## HF-induced Ge-Ge bond breaking in GeH(GeH3)(OH)-GeH3 (a germanium cluster model) in water, 3 more waters included explicitly, 1 mol dm⁻³ etchant, proceeds directly with no adduct
r²SCAN-D4/SMD//B3LYP-D4 results
remark: this method missed its lab check; ωB97M-V's barriers for Ge and SiGe are far above those from measured etch rates
Gibbs free energy barrier at 25 °C (largest rise from the reactants or any preceding minimum): 127.7 kJ/mol
log10 of the Eyring rate constant per bond (s⁻¹) at 25 °C and 1 M etchant: -9.6

## aqueous cleavage of the Si-N bond of SiH-NH at a corner of the cage Si4(NH)6, whose other corners bear H (a cluster model of silicon nitride) by water, 3 further explicit waters, in pure water, a second alternative to the lowest path found, associative path
ωB97M-V/SMD//B3LYP-D4 results
remark: this method missed its lab check; ωB97M-V's Si-N barriers are far below those from measured etch rates
Gibbs free energy barrier at 25 °C (largest rise from the reactants or any preceding minimum): 85.2 kJ/mol

## aqueous cleavage of the P-O bond of [PH(O)2-OPH(O)2]²⁻ by water, associative route in pure H₂O, 3 explicit waters in addition to the reactants
ωB97M-V/SMD//B3LYP-D4 results
remark: this method missed its lab check; continuum solvation is poor at so high a charge
Gibbs free energy barrier at 25 °C (largest rise from the reactants or any preceding minimum): 127.8 kJ/mol
base-10 logarithm of the per-bond Eyring rate (s⁻¹) in neat water at 25 °C: -9.6

## Si–Si bond cleavage by water in the Si cluster model SiH2(OH)-SiH2OH in the aqueous phase, alt. to lowest path found, associative mechanism, pure H₂O, 3 additional explicit H₂O
ωB97M-V/SMD//B3LYP-D4 results
remark: this method missed its lab check
Gibbs free energy barrier at 25 °C (largest rise from the reactants or any preceding minimum): 110.1 kJ/mol

## aqueous GeH(SiH3)2-SiH3 + HF2⁻ reaction (Ge–Si cleavage, SiGe cluster model), 3 more waters included explicitly, 1 mol dm⁻³ etchant, proceeds directly with no adduct
LC-ωPBE-D3(BJ)/SMD//B3LYP-D4 results
remark: this method missed its lab check; ωB97M-V's barriers for Ge and SiGe are far above those from measured etch rates
Gibbs free energy barrier at 25 °C (largest rise from the reactants or any preceding minimum): 183.0 kJ/mol
log10 of the Eyring rate constant per bond (s⁻¹) at 25 °C and 1 M etchant: -19.3

## aqueous SiF3-OSiH3 + H2F3⁻ reaction (Si–O cleavage, SiO2 cluster model), associative alternative to the lowest reaction path identified, at 1 M etchant with 3 more explicit waters
r²SCAN-D4/SMD//B3LYP-D4 results
remark: this method missed its lab check
Gibbs free energy barrier at 25 °C (largest rise from the reactants or any preceding minimum): 26.8 kJ/mol

## F⁻-mediated aqueous Si–N bond hydrolysis in the Si(NHSiH3)2F-NHSiH3 cluster model of SiN_x, associative pathway, 3 additional explicit waters, etchant concentration 1 mol/L
ωB97M-V/C-PCM//B3LYP-D4 results
remark: this method missed its lab check; ωB97M-V's Si-N barriers are far below those from measured etch rates
Gibbs free energy barrier at 25 °C (largest rise from the reactants or any preceding minimum): 62.7 kJ/mol
log10 of the Eyring rate constant per bond (s⁻¹) at 25 °C and 1 M etchant: 1.8

## aqueous cleavage of the Si-O bond of SiF3-OAs(OH)2 (a cluster model of arsenic-doped oxide) by F⁻, associative pathway, 3 additional explicit waters, etchant concentration 1 mol/L
PBE0-D3(BJ)/SMD//B3LYP-D4 results
remark: this method missed its lab check
Gibbs free energy barrier at 25 °C (largest rise from the reactants or any preceding minimum): 36.2 kJ/mol
log10 of the Eyring rate constant per bond (s⁻¹) at 25 °C and 1 M etchant: 6.5

## Si–N acid hydrolysis with H3O⁺(aq) at Si(OH)2-NH in cyclo-Si(OH)2NH(SiH2NH)2 (Si3N4 cluster model), associative alternative to the lowest reaction path identified, at 1 M etchant with 3 more explicit waters
ωB97M-V/C-PCM//B3LYP-D4 results
remark: this method missed its lab check; ωB97M-V's Si-N barriers are far below those from measured etch rates
Gibbs free energy barrier at 25 °C (largest rise from the reactants or any preceding minimum): 50.2 kJ/mol

## aqueous cleavage of the Si-N bond of Si(OPO(OH)2)(OH)2-NHSiH3 (a cluster model of nitride in phosphoric acid) by water, associative route in pure H₂O, 3 explicit waters in addition to the reactants
r²SCAN-D4/SMD//B3LYP-D4 results
remark: this method missed its lab check; ωB97M-V's Si-N barriers are far below those from measured etch rates
Gibbs free energy barrier at 25 °C (largest rise from the reactants or any preceding minimum): 35.3 kJ/mol
base-10 logarithm of the per-bond Eyring rate (s⁻¹) in neat water at 25 °C: 6.6

## Si-Si bond-breaking attack of HF2⁻(aq) on the Si(SiH3)2(OH)-SiH3 cluster model of silicon, 1 further explicit water, etchant at 1 mol/L, associative path
PBE0-D3(BJ)/SMD//B3LYP-D4 results
remark: this method missed its lab check; rough, as its top isn't a saddle; with so few waters the separated reactants lie too high, so the etchant seems too reactive
Gibbs free energy barrier at 25 °C (largest rise from the reactants or any preceding minimum): 83.1 kJ/mol
log10 of the Eyring rate constant per bond (s⁻¹) at 25 °C and 1 M etchant: -1.8

## the aqueous cleavage of the Si-C bond of Si(OH)3-CH2SiH3 (a cluster model of SiC or SiCO) by F⁻, 6 further explicit waters, etchant at 1 mol/L, associative path
PBE0-D3(BJ)/SMD//B3LYP-D4 results
remark: this method missed its lab check
Gibbs free energy barrier at 25 °C (largest rise from the reactants or any preceding minimum): 133.5 kJ/mol
log10 of the Eyring rate constant per bond (s⁻¹) at 25 °C and 1 M etchant: -10.6

## reaction Si(OH)3-SiH3 + HF (Si-Si cleavage, aqueous, Si cluster model), no further explicit waters, etchant at 1 mol/L, an alternative to the lowest path found, dissociative path
r²SCAN-D4/SMD//B3LYP-D4 results
remark: this method missed its lab check
Gibbs free energy barrier at 25 °C (largest rise from the reactants or any preceding minimum): 154.5 kJ/mol

## aqueous oxidation of the Si-H bond of Si(SiH3)(PH2)(OH)-H (a cluster model of silicon with phosphorus) by HO2⁻, multistep oxidation in 1 M etchant with 3 extra explicit solvent waters
ωB97M-V/SMD//B3LYP-D4 results
remark: this method missed its lab check; probably too high, as this functional overestimates saddles with a long O-O bond
Gibbs free energy barrier at 25 °C (largest rise from the reactants or any preceding minimum): 58.8 kJ/mol
log10 of the Eyring rate constant per bond (s⁻¹) at 25 °C and 1 M etchant: 2.5
log_10 of the second-order transition-state theory rate constant per bond in M⁻¹ s⁻¹ (25 °C, dilute limit): 3.9

## aqueous cleavage of the Al-N bond of [Al(OH)3-NH2]⁻ (a cluster model of AlN in an alkali) by H2O2 (keeping its O-O bond), microsolvated by 3 extra waters, 1 mol/L etchant, metal binds the entering ligand first
DLPNO-CCSD(T)/CBS//B3LYP-D4 plus ωB97M-V/SMD solvation results
remark: this method missed its lab check; the metal has fewer neighbors than in many solids, so may react far more easily than its film; the metal may hold too few waters; ωB97M-V's barriers on metals are below measured ones
Gibbs free energy barrier at 25 °C (largest rise from the reactants or any preceding minimum): 43.7 kJ/mol
log10 of the Eyring rate constant per bond (s⁻¹) at 25 °C and 1 M etchant: 5.1

## aqueous reaction between the OH⁻ anion and SiH2F-H that breaks the Si–H bond, associative pathway, 3 additional explicit waters, etchant concentration 1 mol/L
r²SCAN-D4/SMD//B3LYP-D4 results
remark: this method missed its lab check
Gibbs free energy barrier at 25 °C (largest rise from the reactants or any preceding minimum): 36.7 kJ/mol
log10 of the Eyring rate constant per bond (s⁻¹) at 25 °C and 1 M etchant: 6.4